Computed values

r²SCAN+rVV10 run on Rb4(O2)3 in P1 (remark: the magnetic order is undecided) finished: maximum on-site magnetic moment = 0.25 μB, magnetic polarization J = 0.12 T, abs(P(EF)) = 100 %, min(E_non-FM) − EFM = 4 meV per magnetic atom
r²SCAN+rVV10 run on Cs2Hf4Ti3C14Te6Se6 in No. 143 finished: maximum on-site magnetic moment = 0.45 μB, magnetic polarization J = 0.00 T, abs(P(EF)) = 0.00 %, min(E_non-FM) − EFM = -6 meV per magnetic atom
r²SCAN run on Fe3CoAlSi3 in No. 146 finished: maximum on-site magnetic moment = 1.47 μB, magnetic polarization J = 0.54 T, abs(P(EF)) = 66 %, min(E_non-FM) − EFM = 61 meV per magnetic atom
r²SCAN run on Mn5Pd2 in No. 71 finished: maximum on-site magnetic moment = 3.98 μB, magnetic polarization J = 0.00 T, abs(P(EF)) = 0.00 %, min(E_non-FM) − EFM = -246 meV per magnetic atom